DFT results

crystal, case, theory, remark, result
aqueous [SeO2(OH)2], "tetrahedral, singlet", B3LYP-D4/C-PCM with no outer waters, -, O-H bond length of the most positive H 0.981 Å; zero-point energy 88.1 kJ/mol; coordination number of Se 4
reaction Ni(acac)2(g) + 2 SiH2I2(g) → NiSi2(s) + 3 C2H2(g) + 4 CO(g) + 4 H2(g) + 4 HI(g), acac: acetylacetonate, ωB97M(2) with measured sublimation enthalpies and rev-vdW-DF2's formation energy of the solid, the same calculation in ωB97M-V missed its lab check, reaction enthalpy at 298 K 12.10 eV
"SnO2(110) (rutile, fluorinated, F coverage 9.3 nm⁻²)", "reaction Sn* + 4 F* + Hacac(g) → Sn vacancy + SnF3(acac)(g) + HF(g) at a top Sn atom (originally bonded to 5 O and 1 F), 1.29 nm^2 surface supercell", RPBE//r2SCAN+rVV10, r2SCAN+rVV10 missed its lab check on which materials etch; sensitive to the slab's thickness, overall reaction energy per atom removed 2.53 eV
CF2CO* → CF2* + CO* on Ir(211), -, harmonic transition-state theory on optB88-vdW//rev-vdW-DF2, the same calculation in rev-vdW-DF2 missed its lab check on barriers, "log10 of the forward rate constant in s⁻¹ (200 °C) 13.0; log10 of the forward rate constant in s⁻¹ (300 °C) 13.1; log10 of the forward rate constant in s⁻¹ (400 °C) 13.1; log10 of the backward rate constant in s⁻¹ (300 °C, per site at unit coverages) -4.7; log10 of the reaction probability per collision from the gas (300 °C) 0.0"